Simulation summary

- N lattice diffusion in bcc Mo: DFT (PBEsol) (remark: the same calculation in r2SCAN missed its lab check) relative energy of substitutional N, referenced to the most stable N state there 0.96 eV, E(N_i) − E(most stable N state there) 0.00 eV